Computed values

Task: estimate the HSE06 with spin–orbit coupling result for holes in trigonal BaCa2O3 (P-3m1, trigonal).
Answer: S at carrier concentration 1e+18 cm⁻³ and T = 300 K 592 uV/K, S at carrier concentration 1e+19 cm⁻³ and T = 300 K 398 uV/K, S at carrier concentration 1e+20 cm⁻³ and T = 300 K 226 uV/K and S at carrier concentration 1e+21 cm⁻³ and T = 300 K 114 uV/K

Q: What does r2SCAN with spin–orbit coupling give for holes in rhombohedral perovskite potassium metaniobate?
A: The S at carrier concentration 1e+18 cm⁻³ and T = 900 K is 855 uV/K, the S at carrier concentration 1e+19 cm⁻³ and T = 900 K is 657 uV/K, the S at carrier concentration 1e+20 cm⁻³ and T = 900 K is 458 uV/K and the S at carrier concentration 1e+21 cm⁻³ and T = 900 K is 260 uV/K.

Task: estimate the r²SCAN result for Cd2Os(CN)6 (P-31m) (remark: without LO-TO splitting).
Answer: ω_max(Γ) 2169 1/cm

Q: What does r2SCAN and HSE06 give for ZnIrF6 (R-3)?
A: The ε∞ is 2.67, the ε_ion is 2.98, the RI is 1.63, the birefringence Δn is 0.026, the reflectance in the transparent region below the gap is 0.058 and the electronic polarisability is 8.47 Å³ per formula unit.

Task: estimate the r2SCAN+rVV10 and r2SCAN result for tetragonal Ag2ScAlTe4 (I-4, tetragonal).
Answer: C16 -0.1 GPa

Task: estimate the r2SCAN+U result for Cs3Fe2F9 (P63/mmc).
Answer: average on-site force constant of Cs 36 N/m, average on-site force constant of Fe 352 N/m and average on-site force constant of F 103 N/m

Task: estimate the r²SCAN result for orthorhombic TlTaS3 (Pnma, orthorhombic).
Answer: √⟨u_a²⟩ of Tl at 298 K 0.207 Å, √⟨u_b²⟩ of Tl at 298 K 0.137 Å, u_rms,∥c(Tl, 298 K) 0.221 Å, √⟨u_a²⟩ of Ta at 298 K 0.114 Å, √⟨u_b²⟩ of Ta at 298 K 0.113 Å and u_rms,∥c(Ta, 298 K) 0.123 Å

Task: estimate the r2SCAN+rVV10 result for hexagonal CrVS4 (P-6m2, hexagonal) (evaluated at temperature T = 600 K).
Answer: median phonon MFP for thermal transport 45 nm, median group velocity vg of the heat carriers 3.7 km/s and median relaxation time of heat-carrying phonons 8.2 ps